Simulation summary

| compound | space group | functional | density of states within about 0.4 eV of the Fermi level [states/eV per atom] | highest zone-centre vibration of the computed cell [cm⁻¹] |
|---|---|---|---|---|
| Ru3ZnGe2 | P4/mmm, #123 | DFT-r2SCAN | 0.626 | 259.5 |